{"formula": "BeCdHgSe3", "sg": "P3m1, #156", "case": "-1% isotropic strain within the (0001) plane", "xc": "HSE06", "conduction-band effective mass [m_e]": 0.11}
{"formula": "Ti3Fe4Ga", "sg": "P4/mmm, #123", "case": "+4.5% isotropic strain within the (001) plane", "xc": "r2SCAN", "unit-cell edge length a [angstrom]": 3.062, "unit-cell edge length c [angstrom]": 11.29, "volumetric mass density [g/cm³]": 6.849, "avg. NN distance rNN [angstrom]": 2.573, "shortest bond length from Ga to its first coordination sphere [angstrom]": 2.556, "maximum distance from Ga to its first-shell neighbors [angstrom]": 3.062}
{"formula": "Pb3Sn3S4Se2", "sg": "P3m1", "case": "-3% uniaxial strain along [11-20]", "xc": "HSE06", "longitudinal stress in uniaxial tension (+) or compression (−) [GPa]": -1.613}
{"formula": "Pb4SnSe5", "sg": "R-3m", "xc": "HSE06", "enthalpy of formation [eV per atom]": -0.57}